Simulation summary

compound  symmetry  case  functional  result
titanium disilicide  Cmcm, #63  Li substitutional on Si (Li_Si), energetically preferred site among the inequivalent ones  r²SCAN  Bader charge of Li 0.82 e; magnetic moment of Li 0 μB; relaxation volume 0.9 Å³; shortest Li-Si distance 2.44 Å; shortest Li-Ti distance 2.61 Å
one Li atom on free-standing single-layer trigonal-prismatic (1H) MoS2 with one top-face S vacancy, at 6% biaxial tensile strain  -  as adsorbed, bottom-side approach  r2SCAN+rVV10  Bader charge of Li 0.91 e; Hirshfeld moment of Li 0.01 μB; net spin moment 1 μB; shortest Li-S distance 2.42 Å; shortest Li-Mo distance 2.88 Å